Calculated properties

## AgSeF$_5$ (P4)
r²SCAN results
hole effective mass in the heaviest direction: 40 mₑ
energy separation between the highest and second-highest valence bands at the VBM k-point: 1.15 eV
smallest splitting between the lowest and next conduction bands near the conduction band minimum: 0.95 eV
smallest energy separation to the next band among states near the valence band maximum: 1.06 eV
r²SCAN mean in-plane hole mass: 0.82 mₑ

## CuSH (R3m)
r2SCAN+rVV10 results
hole effective mass in the heaviest direction: 24.02 mₑ
energy separation between the highest and second-highest valence bands at the VBM k-point: 0.08 eV
min[E$_{CB2}$(k) − E$_{CB1}$(k)] for k near the CBM: 4.17 eV
smallest energy separation to the next band among states near the valence band maximum: 0.00 eV
energy separation between the CBM and the opposite-spin conduction band edge: 0.00 eV
abs(E$_v$↑ − E$_v$↓): 0.00 eV

## AgAlTe$_2$ (P$\bar{4}$m2)
r2SCAN+rVV10 results
hole effective mass in the heaviest direction: 0.60 mₑ
energy separation between the highest and second-highest valence bands at the VBM k-point: 0.00 eV
smallest splitting between the lowest and next conduction bands near the conduction band minimum: 0.78 eV
smallest energy separation to the next band among states near the valence band maximum: 0.00 eV

## BeWN2 (R3m)
r²SCAN results
hole effective mass in the heaviest direction: 0.94 mₑ
energy separation between the highest and second-highest valence bands at the VBM k-point: 3.00 eV
smallest splitting between the lowest and next conduction bands near the conduction band minimum: 0.59 eV
smallest energy separation to the next band among states near the valence band maximum: 3.00 eV

## Ag2CaGeS4 (I222)
r²SCAN results
hole effective mass in the heaviest direction: 1.313 mₑ
energy separation between the highest and second-highest valence bands at the VBM k-point: 1.99 eV

## PbSb2O6-type SrSb$_2$O$_6$ (P$\bar{3}$1m)
r²SCAN results
hole effective mass in the heaviest direction: 8.22 mₑ
energy separation between the highest and second-highest valence bands at the VBM k-point: 0.42 eV
smallest splitting between the lowest and next conduction bands near the conduction band minimum: 2.89 eV
smallest energy separation to the next band among states near the valence band maximum: 0.09 eV

## Y$_2$Br$_3$ (C2/m)
r²SCAN results
hole effective mass in the heaviest direction: 47.94 mₑ
energy separation between the highest and second-highest valence bands at the VBM k-point: 0.48 eV
smallest splitting between the lowest and next conduction bands near the conduction band minimum: 0.01 eV
smallest energy separation to the next band among states near the valence band maximum: 0.23 eV

## SnICl (Pnma)
r2SCAN+rVV10 results
hole effective mass in the heaviest direction: 1.954 mₑ
energy separation between the highest and second-highest valence bands at the VBM k-point: 0.00 eV
electron DOS effective mass m*$_{DOS}$ (limited): 1.29 mₑ